ZnF on Ru(0001) by rev-vdW-DF2 -> shortest Zn–Ru bond length between adsorbate and surface 2.66 angstrom, d(Zn–F) in the adsorbate 1.77 angstrom